Computed values

Mo₂SSe₂Te, Br_S center in a sheet, 25% Br substitution by HSE12s (remark: doubtful: the k-mesh, or the interpolation on it, may be too coarse) -> CBM depth below vacuum 3.7 eV
AgAlMg₂S₄ (No. 121) by vdW-DF3-opt2 -> harmonic average of the effective mass of holes over crystal directions 1.721 m_e
Al₃Ge₂NbO₁₄Sr₃ (No. 150) by PBEsol -> strong-absorption onset (α = 10 μm⁻¹) 4.167 eV, R(589 nm) 10.67 %, n(589 nm) 1.970, extinction coefficient at 589 nm 0.000, n(193 nm) 1.898, extinction coefficient at 193 nm 0.605
S₅SeZn₆(100) surface (No. 5), t_film = 11.5 Å by HSE12 -> theoretical smallest valence-to-conduction band gap at the same k-point 3.641 eV
Cu11Al (P-62m) by EAM (force field) -> average volume per atom 12 Å³/atom
Cu₃Ru₅V (No. 44) by PBEsol -> average volume per atom 13 Å³/atom
Cu₂Te₃Ti (No. 11), sheet, thickness 1 layer by r2SCAN+D3(BJ) -> ionization potential 4.5 eV
MoS₈Ti₂Zr (No. 12) by rVV10 -> magnetic moment 0.1 μB/atom
Hf₃S₇TeZr (No. 156), Se_S center (site 4 of 7), on 1 of 28 sublattice sites by MS-B86bl -> average DOS within approximately ±0.4 eV of the Fermi level 0.165 states/eV per atom
Ba₂CuNi (No. 160), neutral V_Cu center, 28-atom host supercell by PBEsol -> average DOS within approximately ±0.4 eV of the Fermi level 0.839 states/eV per atom
ScTi3In3 (P63/m), (0001) surface, 9.4 Å film by r2SCAN -> average DOS within approximately ±0.2 eV of the Fermi level 1.018 states/eV per atom
Ge₄Si₃Sn (No. 42), In_Sn center, on 1 of 4 sublattice sites by LDA (remark: doubtful: it includes the strain energy of another functional's geometry) -> energy of substitution 0.4 eV
Hf2Mo2C3 (P-1), neutral C vacancy (next to 3 Hf and 3 Mo), 35-atom cell by HSEsol -> average DOS within approximately ±0.4 eV of the Fermi level 0.337 states/eV per atom
Y3Ni2Au2 (P-1) by HSE06 -> theoretical electronic band gap 0.0 eV
Ni₃Sn(101̄0) surface (No. 194), t_film = 9.1 Å by vdW-DF3-opt2 (remark: doubtful: it includes the strain energy of another functional's geometry) -> surface energy γ 1.6 J/m^2
Hf5AlPb2, (101) film, about 7 Å thick, with Ge for the outermost Pb by r2SCAN -> E_vac − EF 3.7 eV
Ag₇Al₃(110) surface (No. 25), t_film = 4.7 Å by PBEsol -> surface energy γ 0.9 J/m^2
In3GaBi4 (P-43m) by SG4 -> average DOS within approximately ±0.4 eV of the Fermi level 0.466 states/eV per atom
K2PbSn2Se4 (C2/m), (010) surface, 6.2 Å film by PBEsol -> surface energy γ 0.4 J/m^2
BaSSe (No. 9) by PET-OMAD-S+D3(BJ) (machine-learned potential) -> transverse acoustic velocity vT in polycrystalline form 1.321 km s⁻¹, θD^el 145.1 K
Bi₄CoNi₃Zr₄ (No. 215) by r2SCAN -> average volume per atom 20 Å³/atom
Cu₂GeLa₂Sn(112̄0) surface (No. 187), t_film = 8.8 Å by LDA (remark: doubtful: it includes the strain energy of another functional's geometry) -> surface energy γ 1.3 J/m^2
CGaHf₂(112̄0) surface (No. 166), t_film = 8.1 Å by r2SCAN -> average DOS within approximately ±0.2 eV of the Fermi level 0.498 states/eV per atom
B₂Ni₃Pd (No. 6) by MACE-MPA-0 (machine-learned potential) (remark: doubtful: the cell and its end members may not have kept one structure) -> formation energy referenced to the Pnnm phases of Pd₂B and Ni₂B 54.96 meV atom⁻¹